Simulation summary

[DFT (PBEsol)] Cu2InGaSe4 in I-4: aggregate shear-wave velocity VS = 2.129 km s⁻¹, θD from the mean sound velocity = 250.5 K
[DFT (PBEsol)] ScCuCoGa in F-43m: θD from the mean sound velocity = 361.2 K
[r2SCAN+rVV10] WO2 in I4/mmm: ρ = 12.24 g/cm^3, mean nearest-neighbour distance = 2.119 Å, average nearest-neighbor distance around W (CN = 3) = 2.119 Å [lab value: WO2 (MoO2 type, monoclinic, P21/c): density = 10.82 g/cm³ (X-ray)]
[r2SCAN meta-GGA] LiNaAlGaS4 in I-4: calculated bandgap = 3.8 eV
[r2SCAN+rVV10] Ni3In in Pm-3m, +1% [110] uniaxial strain: cell volume per atom = 13 Å³ per atom
[DFT (PBEsol)] Au2CdZn in P4/mmm: density of electronic states g(E) within roughly 0.2 eV on either side of the Fermi level = 0.239 states/eV per atom
[SevenNet-0 (machine-learned potential)] Y2Fe2Ga in Immm (remark: doubtful: it relaxed to a cell whose proportions differ from the given one's by over 8%): ΔEf = -0.3 eV per atom
[MACE-MPA-0 (machine-learned potential)] Hf4GaPb in I422: compression modulus = 111 GPa